Ti2Nb2C3 (space group C2/m)
functional: r2SCAN
ΔH_f: -0.81 eV atom⁻¹

V15WC8 (space group Cm)
functional: r2SCAN
magnetization M: 0.00 μ_B/atom

Ga32O47S (space group C2)
functional: B3LYP
calculated bandgap: 3.81 eV

In8SbP7 (space group F-43m)
functional: r2SCAN
average volume per atom: 26.8 A^3/atom

Ge5Te6 (space group C2/m)
functional: HSE06
calculated bandgap: 0.00 eV

Cu5Si (space group P-62m)
functional: r2SCAN
average volume per atom: 11.5 A^3/atom

AgMg2InTe4(102) slab (space group I-42m)
functional: r²SCAN+rVV10
specific surface energy: 0.45 J m-2

Sn3S(010) slab (space group Pmm2)
functional: r2SCAN
remark: on the SnS side of (010), next to Sn
E_a(CO2* dissociation, r2SCAN): 1.69 eV
kinetic barrier to dissociative adsorption of CO2 gas with the r2SCAN meta-GGA: 1.536 eV
transition-state energy E_TS for dissociative adsorption of CO2 (r²SCAN): 1.54 eV

ordered In0.125Ga0.875Sb (space group F-43m), Mg_i defect
functional: the study of a defect (r²SCAN+rVV10, against HSE06's band edges)
defect formation enthalpy at mid-gap E_F under the growth conditions most favourable to the defect: 1.52 eV
formation energy of the interstitial with the Fermi level at midgap, referenced to the pure element: 0.97 eV

chalcopyrite MgSnAs2(110) slab
functional: r2SCAN
remark: on (110), C nearest to Sn, O to As and Mg
r2SCAN final-state (FS) energy of CO2 split into neighbouring adsorbates: 0.86 eV

sodium triniobate (space group Pmmn)
functional: HSE06
magnetization M: 0.00 μ_B/atom

ordered Hf0.8Ti0.2N (space group R-3m), C_i defect
functional: r2SCAN
change in total magnetic moment of the cell on adding one C atom: 0.00 Bohr magnetons